Simulation summary

When V₂AlC MAX phase is calculated with DFT-PBEsol, the density of states within about 0.4 eV of the Fermi level is 0.540 states/eV per atom. We ran optB86b-vdW on the lead ruthenium oxide PbRu₃O₈ (space group #65) and found that its density of states within about 0.4 eV of the Fermi level is 0.625 states/eV per atom. When the niobium silicide NbSi (space group #225) is calculated with DFT-PBE, the density of states within about 0.4 eV of the Fermi level is 0.674 states/eV per atom. When Nb substituting for Ti in TiMoS3Se (space group P3m1) (1 in 4) is calculated with GFN1-xTB (tight binding) (remark: doubtful: it relaxed to a cell whose proportions differ from the given one's by over 8%), the density of states within about 0.4 eV of the Fermi level is 0.398 states/eV per atom. When a neutral sulfur vacancy (V_S) (site 7 of 7) in NbW₃S₇Se (space group #156) (36-atom simulation cell) is calculated with r2SCAN+D3(BJ) (remark: doubtful: the average over energy may be far from the value at the Fermi level itself, and can even change the other way), the density of states within about 0.4 eV of the Fermi level is 0.171 states/eV per atom. We ran WC on Sn₃Ge₂Si (space group #156) (remark: doubtful) and found that its density of states within about 0.4 eV of the Fermi level is 0.065 states/eV per atom. We ran DFT-PBEsol on Au₂Cu intermetallic (space group #164) (remark: doubtful) and found that its density of states within about 0.4 eV of the Fermi level is 0.312 states/eV per atom. When the zirconium titanium molybdenum nitride Zr₂Ti₃MoN₆ (space group #8) is calculated with PBEsol+SOC, the density of states within about 0.4 eV of the Fermi level is 0.413 states/eV per atom. We ran DFT-PBE on a phosphorus dopant on a nitrogen site (P_N) in titanium nitride TiN (1-in-16 replacement) and found that its density of states within about 0.4 eV of the Fermi level is 0.429 states/eV per atom. When Sb substituting for Sn (site 3 of 4) in Pd4AuAgSn4 (space group Pm) (12.5% Sb) is calculated with DFT (LDA), the density of states within about 0.4 eV of the Fermi level is 0.310 states/eV per atom. When the barium calcium palladium arsenide BaCaPd₄As₄ (space group #139) is calculated with WC, the density of states within about 0.4 eV of the Fermi level is 0.447 states/eV per atom. We ran DFT-PBEsol on a neutral tellurium-on-indium antisite defect (Te_In) (6-fold site) in indium telluride In₃Te₄ (space group #227) (28-atom simulation cell) and found that its density of states within about 0.4 eV of the Fermi level is 0.406 states/eV per atom.